Calculated properties

* CHOH* → COH* + H* on Ru(0001): rev-vdW-DF2 (remark: not checked against measurements) ΔrE for separately adsorbed species -0.92 eV